Simulation summary

compound & theory & remark & dissociation energy at 0 K [eV] \\
\hline
the gas-phase dissociation Si(OH)(OEt)2⁺ → Si(OEt)2 + OH⁺ & ωB97M-V//ωB97X-D3(BJ) & not checked against measurements & 10.24 \\
gas-phase dissociation AsH(tBu)⁻ → As(tBu) + H⁻ & ωB97M-V//ωB97X-D3(BJ) & not checked against measurements & 3.25 \\